Computed values

[PBEsol] tetragonal Ba7Bi3N2 in I4/mmm: electronic density of states near the Fermi level (within about 0.4 eV) = 0.599 states/eV per atom